Calculated properties

When a Zn atom (bonded to 4 O; 3.71 Å from the defect) at an O vacancy (charge 0; the missing O was bonded to 2 In and 1 Zn; nearest metals In at 1.6 Å, In at 1.9 Å, Zn at 3.4 Å, Zn at 3.4 Å and Zn at 3.5 Å) in a-InGaZnO4 (low density, 5.53 g/cc) is calculated with DFT-r2SCAN (remark: such values missed their lab check; a learned potential made the glass; the sign means little, as η is near 1), the C_Q(⁶⁷Zn) is -17.1 MHz and the EFG asymmetry parameter η is 0.99.